{"compound": "Pt₃Bi₂S₂", "space_group": "C2/m", "method": "DFT (r2SCAN)", "ρλ along the worst axis [×10⁻¹⁶ Ω m²]": 48.1}
{"compound": "V₂CrIr₉", "space_group": "P4/mmm", "method": "DFT (r2SCAN)", "ρλ along the worst axis [×10⁻¹⁶ Ω m²]": 10.7, "spin polarization of the current [%]": 3}
{"compound": "AgScSnSe₄", "space_group": "Imma", "method": "r²SCAN+rVV10", "solar absorptance α_s (opaque) [%]": 70, "daylight transmission at 10 nm thickness [%]": 52, "bandwidth of hyperbolic dispersion [eV]": 0.00, "mean imaginary part of the interband dielectric function from 800 to 2500 nm": 2.9}
{"compound": "SrPdZnSn₂", "space_group": "P4/nmm", "method": "DFT (r2SCAN)", "real part of the dielectric function at 633 nm": -4.9, "absorptive part ε_2 of the complex permittivity for 633 nm light": 12}